Calculated properties

formula	symmetry	case	theory	remark	Voronoi spin population of the atom [electrons]
MgO	Fm$\bar{3}$m	Sc–vacancy defect pair (Sc$_\text{Mg}$–V$_\text{Mg}$), charge +1, spin 1, about C2v symmetry, nucleus: Sc with 6 O at 2.04 to 2.18 Å, part of the defect, 4.6 Å from the atom with the most spin	DD-PBE0 on HSE06 geometries	HSE06, which gave the structure, may spread the hole too far	0.000